Computed values

Task: estimate the r²SCAN+D3(BJ) result for a neutral Se vacancy (site 3 of 7) in In2Ga6Se7S (P3m1) (48-atom cell, from the pure elements).
Answer: defect formation enthalpy ΔH_f 3.3 eV

Task: estimate the PBEsol result for a neutral N vacancy in Zr5C3N2 (R-3m, rhombohedral) (40-atom supercell, referenced to the pure elements).
Answer: defect formation enthalpy ΔH_f 3.3 eV

Q: What does r²SCAN+D3(BJ)-ATM give for TiCu2 (Cmcm, orthorhombic)?
A: The V/N is 13 Å³ per atom.

Task: estimate the optB86b-vdW result for a neutral Zn vacancy (site 2 of 5) in Mg3Zn5O8 (R3m) (48-atom cell, from the pure elements) (remark: doubtful: it includes the strain energy of another functional's geometry).
Answer: defect formation enthalpy ΔH_f 5.8 eV

Task: estimate the r2SCAN result for YTi2Co2(100) surface (I4/mmm, tetragonal) (slab thickness = 12.3 Å).
Answer: DOS within ~0.2 eV of E_F 0.946 states/eV per atom

Task: estimate the PET-OMAD-S (machine-learned potential) result for ordered In0.6Ga0.4P(100) surface (I-4m2, tetragonal) (slab thickness = 4.0 Å).
Answer: surface formation energy 0.6 J/m²

Q: What does PBEsol give for Fr2WBr6 (Fm-3m, cubic)?
A: The formation energy from the elements is -1.2 eV atom⁻¹.

Task: estimate the r²SCAN+D3(BJ)-ATM result for Sr12Y6CdAg11 (Amm2).
Answer: DOS within ~0.4 eV of E_F 0.856 states/eV per atom

Q: What does r2SCAN give for FeCoZn(110) surface (I4mm, tetragonal) (slab thickness = 10.1 Å)?
A: The ⟨d_NN⟩ is 2.391 Å, the film thickness (nucleus to nucleus) is 8.582 Å and the shortest interatomic distance is 2.282 Å.

Q: What does HSE06 give for the (110) surface of RbNa2Bi (Fm-3m) (11.3 Å film)?
A: The E_vac − E_VBM is 2.8 eV.

Q: What does HSE06 give for the (11-20) surface of Ni5Cu (P-6m2) (3.7 Å film) (remark: doubtful: the cells may be in different spin or electronic states, so their differences needn't come from the stated change)?
A: The DOS within ~0.2 eV of E_F is 0.194 states/eV per atom, the electron spin polarization in an energy window around E_F is 1.52 % and the largest local magnetic moment (spin contribution) is 1.103 μB.

Task: estimate the PET-OMAD-S (machine-learned potential) result for ZnGePAs (I212121).
Answer: arithmetic mean of the Voigt and Reuss shear moduli 41.09 GPa, isotropic Young's modulus in the Voigt–Reuss–Hill (VRH) scheme 103.7 GPa, Voigt-Reuss-Hill Poisson ratio ν_VRH 0.262, longitudinal wave speed c_L in a polycrystal 5.137 km s⁻¹, shear sound speed (polycrystalline) 2.919 km s⁻¹ and Θ_D (elastic) 350.2 K

Task: estimate the PBEsol result for ordered In0.6Al0.4As (C2/m, monoclinic).
Answer: DOS within ~0.4 eV of E_F 0.456 states/eV per atom

Task: estimate the rSCAN result for Sc incorporated on the Ca sublattice in cubic antiperovskite Ca3GeO (sublattice concentration 1/24) (remark: doubtful).
Answer: M_tot per cell 0.249 μB and largest local magnetic moment (spin contribution) 0.117 μB

Task: estimate the r2SCAN result for B substituting for C in Sc5C (R-3m) (1 in 4).
Answer: energy of substitution 1.7 eV

Task: estimate the r2SCAN result for a neutral Mo vacancy (site 3 of 5) in WMo14Al (P4/mmm, tetragonal) (32-atom supercell, referenced to the pure elements).
Answer: defect formation enthalpy ΔH_f 3.7 eV